Calculated properties

r²SCAN+D3(BJ) gives V_Ga× (site 4 of 6) in Ga₃NPAs [P3m1] (36-atom simulation cell, with respect to the elemental phases) a formation energy E_f of 2.8 eV.

rev-vdW-DF2 gives the (100) face of BaCuBSe₃ [C2/m] (slab thickness = 5.1 Å) an ionisation energy of 4.1 eV.

PBEsol gives V_Sr× in SrPd₃Si [P4/nmm] (40-atom simulation cell, with respect to the elemental phases) (remark: doubtful) a formation energy E_f of 4.2 eV.

PBEsol predicts that the (110) surface of RuPtNi3Al5 [P4mm] (4.2 Å film) has a surface energy σ of 1.9 J m⁻².

HSE06 predicts that V_Rh× (13-fold site) in Rh₃Al [P4/mbm] (32-atom simulation cell) has an electronic DOS in a window of about ±0.4 eV centered on the Fermi energy of 0.562 states/eV per atom.

HSE06 predicts that Ge_As in HfZrAs₂S₂ [C2] (site fraction 1/10) has a substitution energy E_sub of 1.2 eV.

PBEsol predicts that Li₄AlGa₃Se₈ [I-4m2] has a mixing enthalpy with respect to P-4m2 LiGaSe₂ and P-4m2 LiAlSe₂ of 0.477 meV atom⁻¹.

PBEsol+D3 predicts that the (11-20) face of HgSbP [P3m1] (slab thickness = 9.6 Å) (remark: doubtful: it includes the strain energy of another functional's geometry) has a surface energy σ of 0.8 J m⁻².

r2SCAN predicts that K₃NiO₂ [P4₂/mnm] has a unit cell dimension a of 6.048 Å, a cell parameter along the c axis of 6.901 Å, a calculated density of 2.737 g/cm3, an average nearest-neighbor distance ⟨dNN⟩ of 2.222 Å and a minimum nearest-neighbour distance of 1.752 Å.

HSE06 predicts that Rb_Cs in CsCeCuS₃ [Cmcm] (x_Rb = 16.7%) has a unit cell dimension a of 4.042 Å, a lattice parameter b of 15.29 Å, a cell parameter along the c axis of 10.37 Å, a doped-site bond distance d_avg, averaged over the 13 nearest neighbours of 3.785 Å and a relative change in mean atomic volume of -0.749 %.

HSE06+D3(BJ) predicts that As₄SO₃ [P1] has a calculated VBM–CBM gap of 1.1 eV.

PBEsol predicts that Ta6Ru5Rh [C2/m] has a wavenumber of the lowest-lying optical phonon at the Brillouin zone centre (negative if imaginary) of -48.12 cm⁻¹.

PET-OMat-S (machine-learned potential) predicts that Ga4Al2PBi4Sb [P1] has a bulk modulus B of 41 GPa.

r2SCAN predicts that V_La× in LaCo₂Zn₅ [Immm] (32-atom simulation cell) has a mean radial shift ⟨Δr⟩ of the defect's first neighbours (negative if inward) of 0.032 Å and a largest displacement of a host atom of 0.163 Å.

PBEsol predicts that a neutral Zn vacancy (site 2 of 3) in Cd5Zn3S8 [P3m1] (48-atom cell, from the pure elements) has a formation energy E_f of 4.2 eV.

r2SCAN gives the (100) surface of FeCo5Ni2 [I4/mmm] (3.5 Å film) an electronic DOS in a window of about ±0.2 eV centered on the Fermi energy of 0.829 states/eV per atom and a maximum local spin moment of 3.218 μ_B.